formula  symmetry  case  theory  remark  result
amorphous SiO$_{2}$ with 4.1×10¹⁴ OH/cm²  -  inhibitor layer of 1,3-diisopropylimidazol-2-ylidene (bound by IiPr + H* → C9H17N2*), 1.45 nm² supercell  optB88-vdW//r2SCAN+rVV10  r2SCAN+rVV10 missed its lab check on layers' densities and losses; one more molecule would fit; one patch of a glass that a learned potential made; the slab has a lower form  saturated surface coverage, with filling stopped when sites run out or the energy gain per further molecule is more than 0.6 eV below that of the first 0.7 molecules per nm²
otherwise clean Si(001) surface in its 2×1 reconstruction under −3.0% in-plane strain  -  reaction Cl* + H* → HCl(g) (recombinative desorption) at neighbouring atoms of two dimers in one row (Si-Cl and Si-H), 2.22 nm² surface cell  r2SCAN+rVV10  a state with two lone dangling bonds may have a lower, spin-polarized form  ΔE$_{ZPE}$ of the reaction, with the products at infinite separation -0.09 eV
Mo$_{2}$N  I4$_{1}$/amd  free-standing [110] NW (diameter 0.55 nm), wire stoichiometry Mo$_{8}$N$_{4}$, 12 atoms in the 1D unit cell  RPBE on rescaled r2SCAN geometries  not checked against measurements; partly reconstructed from the ideal cut  per-atom excess energy E$_{exc}$ vs. bulk (0 K) 1.197 eV per atom; effective surface energy γ$_{eff}$ at 0 K (excess energy per nominal area) 2.18 J/m²
amorphous InGaZnO4 of low density (4.75 g/cm³)  -  O atom (bonded to 1 In, 1 Ga and 1 Zn; 2.77 Å from the defect) at interstitial H (charge -1; as H on metal; nearest metals In at 1.7 Å, Ga at 2.8 Å, Ga at 3.5 Å and Zn at 3.7 Å)  HSE06 on r2SCAN geometries  such values missed their lab check; a learned potential made the glass; usually not the lowest form at this charge; the sign means little, as η is near 1  ¹⁷O quadrupole coupling constant (C_Q) 5.19 MHz
Al$_{2}$O$_{3}$  -  O PKA, α-Al2O3 structure type, 4 coordinating Al atoms, supercell of 190 atoms at 0 K, launched along [-0.2 -0.8 1 -0.17] with 24.8 eV of kinetic energy, 61° from the vector to a coordinating atom, Al atom 3.1 Å ahead lying 0.9 Å off the recoil line, individual trajectory  HSE06 on r2SCAN geometries  not checked against measurements  max. PE over trajectory frames (perfect lattice taken as zero) 19.76 eV
clean tungsten (110) surface  -  reaction Ta(NMe2)5 → Ta(NMe2)4* + NMe2* (Ta(NMe2)5 = pentakis(dimethylamido)tantalum) at a full inhibitor layer of (dimethylamino)trimethylsilane (bound by SiMe3(NMe2) → SiC5H14N* + ½ H2; 2.0 per nm²), less one molecule per cell,, 1.48 nm² supercell  optB88-vdW//r2SCAN+rVV10  not checked against measurements; its electronic state is in doubt; the top may be a constrained point on the way into the layer  activation barrier from the adsorbed state 1.07 eV
baddeleyite-type HfO$_{2}$  -  C$_{\mathrm{i}}$ defect, spin-polarized, total moment 1 μB at charge state -3 and 0 μB at charge state -4, not the lowest-energy structure but a metastable one at charge state -4  DD-r2SCAN + one-dimensional multiphonon theory with HSE06 coupling  one charge is never the lowest (negative U); the same atoms are lower as another defect; the repulsion is overstated; such values missed their lab check badly, and real capture can be far faster  direct nonradiative multiphonon electron capture cross section at T = 300 K, initial charge state -3 2.3e-20 cm²
polar orthorhombic (Pca21) Hf0.5Zr0.5O2 with N on 6.25% of the anion sites and compensating vacancies on 3.12% of the O sites  -  stress-free, one quasi-random Hf16Zr16O58N4 cell  PBEsol  not checked against measurements  mean high-frequency relative permittivity 5.54
gas-phase dissociative electron attachment e⁻ + GeMeF2 → GeF2 + CH3⁻  -  -  r2SCAN-D4//ωB97X-D3(BJ)  not checked against measurements  thermochemical threshold at 0 K 1.15 eV
polar orthorhombic ZrO$_{2}$ (space group 29) with cation-site Cd at 3.12% and compensating O vacancies on 1.56% of the O sublattice  -  zero pressure, one Zr$_{31}$CdO$_{63}$ SQS  r2SCAN  not checked against measurements  calculated electronic band gap (counting any defect levels) 3.62 eV
a C dangling bond (backed by three Si) near the interface of SiO2 on the polar faces of 4H-SiC  -  0.8 Å into the 4H-SiC from interface 2, the C face, (000-1), of 4H-SiC against SiO2, total charge 0, reaction: C-H → bare C + H on a nearby anion  HISS  one path at one site in one model; the same calculation in HSE06 missed its lab check  forward activation energy 2.92 eV; E$_{a}$,rev 0.22 eV; ΔE = E$_{final}$ − E$_{initial}$ 2.70 eV
the reaction SiH4* → SiH3* + H* on Mo(110) precovered with 10.7 F per nm²  -  1.12 nm² cell  harmonic transition-state theory on rev-vdW-DF2  this method missed its lab check on clean surfaces' barriers; the layer rearranges into a higher form than its reference, and a lower one may exist; an adsorbed state may be short-lived; the layer has a lower arrangement that the search missed  log10(k$_{rev}$/s⁻¹) at 300 °C, per site at unit coverages 3.8
reaction TiCpCl3* + H* → TiCpCl2* + HCl* on Si-terminated C54-TiSi2(111)  -  -  harmonic transition-state theory on optB88-vdW//rev-vdW-DF2  the same calculation in rev-vdW-DF2 missed its lab check on barriers; only an estimate, as no saddle converged  log10 of the forward rate coefficient in s⁻¹ per surface site at 200 °C, for unit coverages of the reactants 1.1; log10 of the forward rate coefficient in s⁻¹ per surface site at 300 °C, for unit coverages of the reactants 3.1; log10 of the forward rate coefficient in s⁻¹ per surface site at 400 °C, for unit coverages of the reactants 4.4; log10(k$_{rev}$/s⁻¹) at 300 °C, per site at unit coverages 9.4
bond-breaking step that turns adsorbed CH$_{2}$NH into adsorbed CHNH plus hydrogen adatom on Al/Rh-terminated RhAl(110)  -  -  harmonic transition-state theory on rev-vdW-DF2  this method missed its lab check on barriers  log10 of the forward rate coefficient in s⁻¹ at 200 °C 11.0; log10 of the forward rate coefficient in s⁻¹ at 300 °C 11.3; log10 of the forward rate coefficient in s⁻¹ at 400 °C 11.6; log10(k$_{rev}$/s⁻¹) at 300 °C, per site at unit coverages 7.7; log10 of the reactive sticking coefficient at 300 °C 0.0
amorphous Si$_{3}$N$_{4}$ film surface with NH$_{2}$ and NH site densities of 4.3 and 4.3 nm⁻², respectively  -  reaction N-H* + Hf(OiPr)4 → N-Hf(OiPr)3* + iPrOH (Hf(OiPr)4 = tetraisopropoxohafnium) at a full inhibitor layer of acetic acid (bound by AcOH + NH2* → C2H3O2* + NH3; 4.3 per nm²), 1.16 nm² supercell  r2SCAN+rVV10  not checked against measurements; crowded by its periodic images; its edge-sharing tetrahedra may be unusually reactive; one patch of a glass that a learned potential made; the slab has a lower form  activation barrier from the adsorbed state 1.62 eV
bond-breaking step that turns adsorbed CoH(PF$_{3}$) into adsorbed Co(PF$_{3}$) plus hydrogen adatom on Al/Co-terminated CoAl(110)  -  -  harmonic transition-state theory on RPBE//rev-vdW-DF2  the program warned about an electronic state  log10(k$_{rev}$/s⁻¹) at 300 °C, per site at unit coverages 12.1
RuO$_{4}$(ads) on O-precovered Ru(0001) with an O areal density of 5.9 × 10^14 cm⁻²  -  surface cell area 1.02 nm²  r2SCAN+rVV10//rev-vdW-DF2  the same calculation in rev-vdW-DF2 missed its lab check on clean surfaces; a bond is so stretched that an adsorbate may be little more than its pieces; an adsorbed state may be short-lived; a ligand has nearly left the adsorbed molecule  energy of adsorption (negative = exothermic) -4.14 eV
hydrogenated amorphous silicon carbonitride (a-SiCN:H, 39 at.% H, Si$_{36}$N$_{22}$C$_{28}$H$_{54}$ cell)  -  reaction Si-C + H2O → Si-OH + H-C of one molecule with one Si-C bond, cleavage of one 1.91 Å bond chosen for a low-lying transition state, between an attacked Si bonded to 1 N and 3 C and a leaving C bonded to 4 Si at 99°, 102° and 108° to the cleaved bond  transition-state theory on r2SCAN+rVV10  not checked against measurements; the glass is a bond-switching model; other bonds change too; may be several orders of magnitude too high; the highest of 3 saddles; rough, as the saddle's unstable mode wasn't resolved; no tunnelling or back reaction  log10(k/s⁻¹) at 25 °C, with the molecule already next to the bond -6.4; decadic logarithm of the rate in s⁻¹, normalised per bond, with the dissolved molecules in equilibrium with 1 bar of gas at 25 °C -10.7
conversion of BHN(C(CH$_{3}$)(NCH(CH$_{3}$)$_{2}$))(CH(CH$_{3}$)$_{2}$) adsorbed on Cu(111) into surface-bound BN(C(CH$_{3}$)(NCH(CH$_{3}$)$_{2}$))(CH(CH$_{3}$)$_{2}$) and one hydrogen adatom  -  -  harmonic transition-state theory on optB88-vdW//rev-vdW-DF2  the same calculation in rev-vdW-DF2 missed its lab check on barriers  log10 of the forward rate coefficient in s⁻¹ at 200 °C 10.2; log10 of the forward rate coefficient in s⁻¹ at 300 °C 10.8; log10 of the forward rate coefficient in s⁻¹ at 400 °C 11.2; log10(k$_{rev}$/s⁻¹) at 300 °C, per site at unit coverages 9.8
splitting of RhCl(PF3)2* into RhCl(PF3)* and PF3* on the (111) face of rhodium with preadsorbed hydrogen at 5.1 × 10¹⁴ cm⁻²  -  slab area 1.57 × 10⁻¹⁴ cm² per cell  harmonic transition-state theory on optB88-vdW//rev-vdW-DF2  the same calculation in rev-vdW-DF2 missed its lab check on clean surfaces' barriers; may be too fast, as any rise to the separated fragments isn't counted  log₁₀ of the reaction probability per gas-surface collision at 300 °C, without blocking by the layer 0.0
reaction HI* → H* + I* on Al-terminated θ-CuAl2(001) precovered with 10.9 F per nm²  -  surface cell area 1.46 nm²  harmonic transition-state theory on r2SCAN+rVV10//rev-vdW-DF2  the same calculation in rev-vdW-DF2 missed its lab check on clean surfaces' barriers; the layer has a lower arrangement that the search missed; the surface itself rearranges; counts from the reactant's rearranged layer; the top may be too high, as its layer is in a higher form than the reactant's; the search may have missed a lower arrangement of the layer; may include a further rebuilding of the surface; any barrier to entering the layer is left out; only an estimate, as no saddle converged  log₁₀ of the reaction probability per gas-surface collision at 300 °C, without blocking by the layer -1.7
adsorbed SnCl$_{4}$ on the NH-terminated TiN(111) surface, with NH groups occupying all of the next N positions  -  non-dissociative adsorption, θ = 1.08 nm⁻²  vdW-DF2  not checked against measurements; an idealized termination; at best metastable, as a reacted form is lower in r2SCAN+rVV10  adsorption energy, defined as E(adsorbate/surface) − E(surface) − E(free adsorbate) -1.92 eV
isolated S⁰–K⁰ atom pair  -  lowest-lying state found, rV(r)/(Z_1Z_2) in atomic units  scalar-relativistic r2SCAN  not checked against measurements  screening function Φ(R = 1.6 Å) 0.00251; screening function Φ(R = 1.8 Å) 0.000895; screening function Φ(R = 2 Å) -0.000189; screening function Φ(R = 2.2 Å) -0.000887
gaseous chlorodimethylgallium (GaMe2Cl)  -  C atom (bonded to 3 H and Ga; one of 2 alike), isolated molecular species  HSE06 ΔSCF on r2SCAN+rVV10 geometries  its lab check passed, but lacked some of these elements  C 1s ionization potential (IP, relative to vacuum, aligned to one experimental line) 290.25 eV; ΔBE(C 1s) vs. gas-phase CH$_{4}$ (reference C bonded to 4 H) -0.59 eV